formula  space group  method  remark  net magnetic moment [μB per atom]
rhombohedral SiAs  R3m  r2SCAN+rVV10  -  0.0
orthorhombic MnZn2S3  Imm2  DFT-r2SCAN  -  0.0
Cd4SeS3  P-43m  DFT-r2SCAN  -  0.0
monoclinic AuAgSiSe3  P21/c  r2SCAN+rVV10  -  0.0
tetragonal MoMn2Ge  I4/mmm  r2SCAN+rVV10  -  0.0
Co2Pd3  R-3m  DFT-r2SCAN  -  1.0
tetragonal Ba5O4  I4/mmm  optB86b-vdW  -  0.0
MgGaAsTe  Pca21  r2SCAN+rVV10  -  0.0
MgZnO2  P-4m2  HSEsol  -  0.0
tetragonal SnZnRu4Pa2  P4/mmm  DFT-r2SCAN  -  0.0
trigonal Co3Si2O5Cl4  P31m  r2SCAN+U+rVV10  the magnetic order is undecided  0.6
orthorhombic TiHfLa2O7  Ima2  DFT-r2SCAN  -  0.0
tetragonal Sn2PbIn8  I4/mmm  DFT-r2SCAN  -  0.0
monoclinic Be2CaSb2  C2/m  DFT-HSE06  -  0.0
alpha-MoB2  P6/mmm  DFT-r2SCAN  -  0.0
orthorhombic In2YSbO7  Imma  DFT-r2SCAN  -  0.0
trigonal Cd6Ca2BaP6  P-31m  DFT-r2SCAN  -  0.0
Os2TiAl  Fm-3m  DFT-r2SCAN  -  0.0
monoclinic ZnCu2GeO4  P2/m  DFT-r2SCAN  -  0.0
tetragonal Al4GeAs2Se  P-42m  DFT-r2SCAN  -  0.0
ZrTi2  C2/m  DFT-r2SCAN  -  0.0
tetragonal Nb2TaHO3  P4/mmm  DFT-r2SCAN  -  0.0
zinc blende AlSb  -  HSE06+D3  -  0.0
rhombohedral AlBiSe2  R-3m  DFT-r2SCAN  -  0.0
monoclinic Cd5P2I4  Pm  r2SCAN+rVV10  -  0.0
orthorhombic NbRbO2  Pma2  r2SCAN+rVV10  -  0.0
MgTe  Fm-3m  r2SCANh  -  0.0
hexagonal In3O6B  P63/m  DFT-r2SCAN  -  0.0
tetragonal Hg3SeS2  P42/mnm  r2SCAN+rVV10  -  0.0
rock-salt YP  Fm-3m  DFT-r2SCAN  -  0.0
FeMoO3  R-3  r2SCAN+U  -  0.0
tetragonal SnO  -  r2SCAN+U  -  0.0